DFT results

With LDA, we obtain for KBaZrNbO₆ (F4̄3m, #216) (+1.6% biaxial strain in the (001) plane) a strain-induced change in total energy of 8.341 meV/atom and an average in-plane stress (tensile positive) of 6.274 GPa.

With r2SCAN+rVV10, we obtain for α-SnO (P4/nmm) (+0.5% biaxial strain in the (001) plane) a strain-induced change in total energy of 0.384 meV/atom and an average in-plane stress (tensile positive) of 0.957 GPa.

With GGA-PBE, we obtain for W₂MoO₉ (Cmmm, #65) (+1.2% biaxial strain in the (001) plane) a strain-induced change in total energy of 5.487 meV/atom and an average in-plane stress (tensile positive) of 5.020 GPa.

Calculations on Li₅HfP₃ (C2/c, #15) (-2.4% biaxial strain in the (001) plane) with GGA-PBE yield a strain-induced change in total energy of 6.607 meV/atom and an average in-plane stress (tensile positive) of -2.515 GPa.

With SevenNet-0 (machine-learned potential), we obtain for TiRu₂Al (P4/mmm, #123) (+3% uniaxial strain along [001], other dimensions held) a strain-induced change in total energy of 10.56 meV/atom and a uniaxial stress (+ tensile, − compressive) of 7.806 GPa.

With PET-MAD-S 1.6+D3(BJ) (machine-learned potential), we obtain for Ge₂O₃H₂ (R3̄, #148) (+1.5% shear strain between [11-20] and [1-100]) a strain-induced change in total energy of 0.043 meV/atom and a shearing stress of 0.080 GPa.

Calculations on YSeH (P6̄m2, #187) (+2.4% uniaxial strain along [11-20], other dimensions held) with GGA-PBEsol yield a strain-induced change in total energy of 4.482 meV/atom and a uniaxial stress (+ tensile, − compressive) of 4.105 GPa.

Calculations on In3AlGaAs5 (Cm) (+1% uniaxial strain along [010]) with PET-MAD-S 1.6 (machine-learned potential) yield a strain-induced change in total energy of 0.652 meV/atom and a uniaxial stress (+ tensile, − compressive) of 0.800 GPa.

With r2SCAN+D3(BJ), we obtain for cristobalite-type BPO4 (I-4) (+2.25% biaxial strain in the (001) plane) a strain-induced change in total energy of 1.727 meV/atom and an average in-plane stress (tensile positive) of 1.997 GPa.

With CHGNet 0.3.0 (machine-learned potential), we obtain for ReTe2 (Pa-3) (+1.6% biaxial strain in the (110) plane) a strain-induced change in total energy of 5.808 meV/atom and an average in-plane stress (tensile positive) of 2.443 GPa.

Calculations on ordered CdS₀.₇₅Te₀.₂₅ (Amm2, #38) (+3% biaxial strain in the (010) plane) with GGA-PBE (remark: doubtful) yield a strain-induced change in total energy of 11.12 meV/atom.

With rigid-ion Morse (force field), we obtain for Li₂Si₂O₅ (Ccc2, #37) (+3% biaxial strain in the (001) plane, other dimensions held) a strain-induced change in total energy of 12.31 meV/atom and an average in-plane stress (tensile positive) of 5.116 GPa.

With PET-OMat-S (machine-learned potential), we obtain for breithauptite (NiSb) (+0.75% biaxial strain in the (0001) plane) a strain-induced change in total energy of 0.854 meV/atom and an average in-plane stress (tensile positive) of 1.050 GPa.

With GGA-PBE, we obtain for BaAlSiH (P3m1, #156) (-1.6% biaxial strain in the (0001) plane) (remark: doubtful: it includes the strain energy of another functional's geometry) a strain-induced change in total energy of 8.865 meV/atom.

Calculations on Ti3P-type Ta₃Si (-0.8% uniaxial strain along [001]) with PET-OMAD-S (machine-learned potential) yield a strain-induced change in total energy of 0.655 meV/atom and a uniaxial stress (+ tensile, − compressive) of -1.655 GPa.

Calculations on HfZrTi2O8 (C222) (+3% uniaxial strain along [010], other dimensions held) with GGA-PBE yield a strain-induced change in total energy of 7.005 meV/atom and a uniaxial stress (+ tensile, − compressive) of 6.013 GPa.

Calculations on Te (Pm3̄m, #221) (+4.5% shear strain between [110] and [001]) with GGA-PBE (remark: doubtful) yield a strain-induced change in total energy of 1.368 meV/atom.

Calculations on Cd3Ga2SnO8 (Cm) (+1% biaxial strain in the (100) plane) with MACE-MPA-0 (machine-learned potential) yield a strain-induced change in total energy of 1.502 meV/atom and an average in-plane stress (tensile positive) of 1.767 GPa.

With PET-OMAD-S (machine-learned potential), we obtain for β-NiAl (+4.5% shear strain between [110] and [001]) a strain-induced change in total energy of 8.478 meV/atom and a shearing stress of 5.152 GPa.

Calculations on CdIn₄As₄S (R3m, #160) (+1.5% biaxial strain in the (10-10) plane) with GGA-PBEsol yield a strain-induced change in total energy of 3.489 meV/atom and an average in-plane stress (tensile positive) of 1.407 GPa.

With rigid-ion Morse (force field), we obtain for monoclinic ZrO₂ (P2₁/c, #14) (+1% biaxial strain in the (001) plane) a strain-induced change in total energy of 3.912 meV/atom and an average in-plane stress (tensile positive) of 5.296 GPa.

Calculations on orthorhombic CaCl2 (Pnnm) (+2.4% biaxial strain in the (010) plane, other dimensions held) with GGA-PBE yield a strain-induced change in total energy of 5.547 meV/atom and an average in-plane stress (tensile positive) of 1.454 GPa.

Calculations on a nanosheet of GeBiSbSe₄ (-1.2% biaxial strain in its plane) with PET-OMat-S (machine-learned potential) yield a strain-induced change in total energy of 1.537 meV/atom and an avg. in-plane σ2D (tension > 0) of -1.012 N/m.

With GGA-PBE, we obtain for ordered Sc₀.₅In₀.₅N (P3̄m1, #164) (+2.4% uniaxial strain along [0001], other dimensions held) a strain-induced change in total energy of 7.451 meV/atom and a uniaxial stress (+ tensile, − compressive) of 8.259 GPa.

Calculations on YScPb (I4/mmm) (-0.75% biaxial strain in the (001) plane) with PET-OMAD-S (machine-learned potential) yield a strain-induced change in total energy of 1.074 meV/atom and an average in-plane stress (tensile positive) of -0.886 GPa.

Calculations on InGaAlP₃ (P3m1, #156) (+2% biaxial strain in the (0001) plane) with GGA-PBE (remark: doubtful: it includes the strain energy of another functional's geometry) yield a strain-induced change in total energy of -0.881 meV/atom.

Calculations on Cu₄BiAs₃S₄ (Pm, #6) (+1.6% biaxial strain in the (001) plane) with GGA-PBEsol yield a strain-induced change in total energy of 3.417 meV/atom and an average in-plane stress (tensile positive) of 1.749 GPa.

With SevenNet-l3i5 (machine-learned potential), we obtain for YBiIn₂O₆ (P3̄m1, #164) (+4.5% biaxial strain in the (0001) plane, other dimensions held) a strain-induced change in total energy of 54.01 meV/atom and an average in-plane stress (tensile positive) of 11.43 GPa.

With GGA-PBE, we obtain for ZrSi5N8 (Pm) (+3% biaxial strain in the (010) plane) a strain-induced change in total energy of 28.41 meV/atom and an average in-plane stress (tensile positive) of 12.67 GPa.

Calculations on W₂ReO₉ (Cmmm, #65) (+0.75% uniaxial strain along [100]) with LDA yield a strain-induced change in total energy of 0.515 meV/atom and a uniaxial stress (+ tensile, − compressive) of 1.702 GPa.

With PET-OMAD-S (machine-learned potential), we obtain for TlSe-type TlInS2 (I4/mcm) (+1.5% shear strain between [001] and [100]) a strain-induced change in total energy of 0.176 meV/atom and a shearing stress of 0.149 GPa.

Calculations on Ga₅AlN₆ (Cm, #8) (+4.5% biaxial strain in the (100) plane) with PET-MAD-S 1.6 (machine-learned potential) yield a strain-induced change in total energy of 52.67 meV/atom and an average in-plane stress (tensile positive) of 15.90 GPa.